{"compound": "hexagonal Cr₄AuGaC₂", "space_group": "P-6m2", "system": "(11-20) face, 5.7 Å film", "method": "DFT-PBEsol", "net magnetization [μB/atom]": 0.55}
{"compound": "orthorhombic thallium manganese chloride", "space_group": "Pnma", "system": "(010) face, 7.5 Å film", "method": "DFT-r2SCAN", "net magnetization [μB/atom]": 1.00}
{"compound": "tetragonal FeIr₂Rh", "space_group": "I4/mmm", "system": "(100) face, 3.8 Å film", "method": "TM", "net magnetization [μB/atom]": 0.93}
{"compound": "CeBr3", "space_group": "P63/m", "method": "DFT-r2SCAN", "remark": "doubtful: the cell isn't fully relaxed", "net magnetization [μB/atom]": 0.25}
{"compound": "V₃PO₇", "system": "(11-20) film, about 8 Å thick (on the ordered crystal's own axes)", "method": "HISS", "net magnetization [μB/atom]": 0.55}
{"compound": "tetragonal Y₂CoAl", "space_group": "P4/mmm", "system": "(110) face, 4.8 Å film", "method": "DFT-r2SCAN", "net magnetization [μB/atom]": 0.04}
{"compound": "TlCrOsO6", "space_group": "P312", "method": "HISS", "net magnetization [μB/atom]": 0.33}
{"compound": "monoclinic GdCoC₂", "space_group": "Cc", "method": "DFT-HSE06", "net magnetization [μB/atom]": 1.75}
{"compound": "Fe3N2", "space_group": "Pnma", "method": "DFT-HSE06", "net magnetization [μB/atom]": 1.76}
{"compound": "MoRh2Co", "space_group": "I4/mmm", "system": "(100) surface, 5.6 Å film", "method": "r2SCAN+rVV10", "net magnetization [μB/atom]": 0.61}
{"compound": "EuPd3", "space_group": "Pm-3m", "method": "DFT-r2SCAN", "net magnetization [μB/atom]": 1.63}
{"compound": "monoclinic NaMn₃O₆", "space_group": "C2/m", "system": "(010) face, 4.2 Å film", "method": "DFT-HSE06", "net magnetization [μB/atom]": 1.00}
{"compound": "tetragonal Co₈Ga", "space_group": "I4/mmm", "system": "(001) face, 5.2 Å film", "method": "DFT-PBEsol", "net magnetization [μB/atom]": 1.48}
{"compound": "Ga4Fe4N", "space_group": "I4/mmm", "method": "DFT-PBEsol", "net magnetization [μB/atom]": 0.25}
{"compound": "monoclinic cobalt metagermanate", "system": "(001) face, 7.4 Å film", "method": "GAM", "net magnetization [μB/atom]": 0.60}
{"compound": "Co₂Ni", "system": "(001) film, about 10 Å thick ({100} on the underlying cubic axes), with Ru for the outermost Co", "method": "DFT-r2SCAN", "net magnetization [μB/atom]": 1.49}
{"compound": "monoclinic MgMnBi₂S₄Cl₂", "space_group": "C2/m", "method": "DFT-HSE06", "remark": "not the ground state", "net magnetization [μB/atom]": 0.50}
{"compound": "monoclinic SrCuNiF₆", "space_group": "C2", "system": "(100) face, 10.8 Å film", "method": "r2SCAN+rVV10", "net magnetization [μB/atom]": 0.33}
{"compound": "orthorhombic RbCuMnTeS", "space_group": "C222₁", "method": "HSEsol", "remark": "not the ground state", "net magnetization [μB/atom]": 1.00}
{"compound": "tetragonal RhCo₂Ni₂Al₅", "space_group": "P4/mmm", "system": "(110) face, 4.0 Å film", "method": "DFT-r2SCAN", "remark": "doubtful", "net magnetization [μB/atom]": 0.28}
{"compound": "Co", "space_group": "Fm-3m", "system": "(111) surface, 4.0 Å film", "method": "DFT-HSE06", "remark": "doubtful", "net magnetization [μB/atom]": 2.00}
{"compound": "hexagonal CrRh₃", "space_group": "P6₃/mmc", "method": "r2SCAN-L", "remark": "doubtful", "net magnetization [μB/atom]": 0.37}
{"compound": "monoclinic Sc₂CrF₈", "space_group": "C2/m", "system": "(110) face, 15.3 Å film", "method": "HISS", "net magnetization [μB/atom]": 0.36}
{"compound": "orthorhombic FeCoSi", "space_group": "Pnma", "system": "(010) face, 7.4 Å film", "method": "vdW-DF2", "net magnetization [μB/atom]": 0.93}
{"compound": "tetragonal HfCrAuSi₂", "space_group": "I-4m2", "method": "DFT-PBEsol", "net magnetization [μB/atom]": 0.34}
{"compound": "rhombohedral CoSnF₆", "space_group": "R-3", "system": "(10-10) face, 7.6 Å film", "method": "DFT-r2SCAN", "net magnetization [μB/atom]": 0.38}
{"compound": "HfZrVTe6", "space_group": "Cm", "method": "HSE06+D3(BJ)", "net magnetization [μB/atom]": 0.20}
{"compound": "CrPt₅", "system": "(010) film, about 12 Å thick, with Ni for the outermost Pt", "method": "DFT-PBEsol", "net magnetization [μB/atom]": 0.25}
{"compound": "rhombohedral CsReCl₆", "space_group": "R-3", "method": "DFT-PBEsol", "net magnetization [μB/atom]": 0.25}
{"compound": "hexagonal Ti₂CoGa₃", "space_group": "P6₃/mmc", "system": "(10-10) face, 4.3 Å film", "method": "r2SCAN+rVV10", "net magnetization [μB/atom]": 0.54}
{"compound": "tetragonal Mn₂Fe₅Co", "space_group": "I4mm", "system": "(100) face, 5.9 Å film", "method": "DFT-HSE06", "net magnetization [μB/atom]": 3.00}
{"compound": "rhombohedral MnFe₂Ni₂", "space_group": "R-3m", "system": "(0001) face, 12.0 Å film", "method": "DFT-r2SCAN", "net magnetization [μB/atom]": 2.27}